wurtzite AlN (space group P6$_3$mc), interstitial C ($\mathrm{C_{i}}$), charge 0, spin 1, about Cs symmetry, nucleus: Al with 4 N at 1.92 to 1.96 Å, 2.49 Å from the atom with the most spin by r2SCAN on HSE06 geometries (remark: the ground state is unsure; the isotropic part lacks core polarization) → isotropic ²⁷Al hyperfine coupling a -3.41 MHz, axial ²⁷Al hyperfine coupling b (A∥ = a + 2b) 1.67 MHz